DFT results

trigonal V2MoO6 in P-31m
functional: DFT (r2SCAN)
volume: 10.1 Å³/atom

monoclinic AuAgBr5 in C2/m, -0.8% biaxial strain in the (100) plane
functional: vdW-DF-cx
DOS within ~0.2 eV of EF: 0.435 states/eV per atom